{"formula": "LaNa3H2O2", "sg": "No. 51", "xc": "r2SCAN", "net magnetic moment [μB per atom]": 0.00}
{"formula": "CsSc12Si2Te12", "sg": "P2/m", "xc": "r²SCAN+rVV10", "density [g/cm³]": 4.93, "energy above competing phases [meV/atom]": 42, "cohesive energy [eV/atom]": 4.68, "states at Fermi level [per eV per atom]": 0.53}
{"formula": "Co3NaGeO8", "sg": "No. 166", "xc": "r2SCAN", "bulk modulus [GPa]": 71}
{"formula": "BeBa2Sb2", "sg": "No. 72", "xc": "HSE06", "computed least direct gap [eV]": 1.02, "computed band gap with spin-orbit coupling [eV]": 0.71}
{"formula": "NiAs-type magnesium selenide", "xc": "HSE06 with spin-orbit coupling where it matters, at 300 K", "density-of-states mass of the holes in HSE06 [mₑ]": 1.05}
{"formula": "bismuth sulphide", "sg": "No. 14", "xc": "r²SCAN+rVV10", "density [g/cm³]": 6.68, "energy above competing phases [meV/atom]": 98, "cohesive energy [eV/atom]": 3.22, "experiment": "Bi2S3 (Pnma): cohesive energy 1393.7 kJ/mol (298.15 K, enthalpy of atomisation at 298 K); Bi2S3 (bismuthinite, stibnite type, Pnma): density 6.8081 g/cm³ (299 K, X-ray diffraction)"}
{"formula": "PbFCl-type zirconium oxide sulfide", "case": "(001)-oriented surface", "xc": "r²SCAN+rVV10", "ionization potential [eV]": 6.98}
{"formula": "Cu2SnS3", "sg": "Cc", "xc": "r2SCAN", "computed band gap [eV]": 0.00}
{"formula": "HgCa16Ba7Br48", "sg": "No. 157", "xc": "r²SCAN0", "volume [Å³ per atom]": 36.7}
{"formula": "NbTaC2", "sg": "No. 194", "case": "dilute O impurity", "xc": "r2SCAN", "heat of solution of O on C's site [eV]": -3.20, "heat of solution of O on C's site at saturation [eV]": 0.66, "change of volume by one atom of O on C's site [Å³]": 0.8}
{"formula": "ZnBeTe2", "sg": "R3m", "xc": "HSEsol", "volume [Å³ per atom]": 24.9}
{"formula": "Zr11Ge5O32", "sg": "No. 81", "case": "(101)-oriented surface", "xc": "PBEsol", "surface energy [J/m²]": 1.30}
{"formula": "Pd3Bi4", "sg": "C2/m", "case": "(20-1) surface", "xc": "r2SCAN", "surface energy [J/m²]": 0.55}
{"formula": "Zr4BN", "sg": "P4122", "case": "(001) surface", "xc": "r2SCAN", "surface energy [J/m²]": 1.75}
{"formula": "LaAsS", "sg": "No. 62", "xc": "HSE06", "computed least direct gap [eV]": 0.72, "computed band gap with spin-orbit coupling [eV]": 0.61}
{"formula": "Ni3Sc", "sg": "No. 92", "xc": "r2SCAN", "formation energy [eV per atom]": -0.38}
{"formula": "Hf6Sc2Ba9O23F2", "sg": "No. 119", "xc": "r2SCAN", "shear modulus [GPa]": 89, "Young's modulus [GPa]": 223}
{"formula": "Bi3K4SbO12", "sg": "No. 146", "xc": "HSE06", "volume [Å³ per atom]": 16.6}
{"formula": "TaNiPt", "sg": "I4mm", "xc": "r2SCAN", "formation energy [eV per atom]": -0.58}
{"formula": "PdBaCl6", "sg": "No. 148", "xc": "r2SCAN", "shear modulus [GPa]": 13, "Young's modulus [GPa]": 33}
{"formula": "Ti12Zr3PdPb16O48", "sg": "No. 99", "xc": "r²SCANh", "volume [Å³ per atom]": 13.0}
{"formula": "Ta2BS2", "sg": "No. 166", "xc": "PBEsol", "volume [Å³ per atom]": 16.0}
{"formula": "Cs2MgSiS4", "sg": "C2/c", "xc": "HSE06", "volume [Å³ per atom]": 29.7}
{"formula": "SnNiLa", "sg": "No. 62", "case": "(101)-oriented surface", "xc": "r2SCAN", "remark": "on (101), N next to La, H to La and Ni", "barrier to splitting adsorbed NH3 in r2SCAN [eV]": 0.51, "transition-state energy for splitting NH3 in r2SCAN [eV]": -0.27, "energy of NH3's fragments side by side in r2SCAN [eV]": -1.56}